DFT results

According to phonons alone in r2SCAN, at 300 K, Ca2MgN in #166 has a r2SCAN electron mean free path at 300 K, including any spin-orbit correction of 9.6 nm and a resistivity due to phonon scattering at 300 K, calculated with the r2SCAN functional and any correction for spin-orbit interaction of 19.46 uOhm cm.